DFT results

PBEsol run on InZnMg (space group P-6m2, hexagonal) finished: lowest optical phonon at the zone centre (negative if imaginary) = 40.57 cm⁻¹
r2SCAN run on Cu₄PtCo(10-10) slab (space group P-3m1, trigonal), slab thickness = 13.5 Å finished: mean distance to the nearest neighbour = 2.477 Å, distance between the film's outermost nuclei = 12.33 Å, shortest distance between two atoms = 2.376 Å
r2SCAN run on PdPt₃(0001) slab (space group P6₃/mmc, hexagonal), slab thickness = 4.6 Å finished: work function = 5.51 eV
HSE06 run on ZnCd₆S₄Se₃ (space group R3m, rhombohedral) finished: computed widest gap near the Fermi level = 1.639 eV, computed gap between filled and empty levels = 1.639 eV
HSE06+D3(BJ) run on Sn₂Nb₂S₇Se (space group P3m1, trigonal), neutral Nb vacancy (next to 3 S and 3 Se), 36 atoms/cell finished: density of states within about 0.4 eV of the Fermi level = 0.221 states/eV per atom
SCAN+rVV10 run on In₇As₂Sb₅ (space group P1, triclinic), Cd replacing In (site 1 of 7), 1 of 14 replaced (remark: doubtful: it includes the strain energy of another functional's geometry) finished: substitution energy = 0.58 eV
mBEEF run on Zn₂CdSe₃(010) slab (space group Cc, monoclinic), slab thickness = 18.4 Å finished: electron affinity = 4.18 eV
r²SCAN+rVV10 run on Hf3Te2 (space group I4/mmm), sheet, 1 layer finished: work function = 4.05 eV
LDA run on ZrSi₃S₈ (space group P-3m1, trigonal) finished: bulk modulus = 46 GPa
LDA run on AlAs (aluminium arsenide), neutral O interstitial, supercell of 32 atoms, under aluminum-rich conditions (remark: doubtful: it includes the strain energy of another functional's geometry) finished: formation energy = -1.85 eV
LDA run on ordered SnS₁.₅Te₀.₅ (space group P1, triclinic), Se replacing Te (site 1 of 2), 1 of 4 replaced (remark: doubtful: it includes the strain energy of another functional's geometry) finished: substitution energy = -0.44 eV
r2SCAN run on Y3CuSiS7 (space group P63), Se substituting for S (site 1 of 3), 1 in 28 finished: lattice constant a = 9.896 Å, lattice constant c = 5.729 Å, mean distance from the doped site to its nearest neighbour = 2.225 Å, change in volume per atom = 0.638 %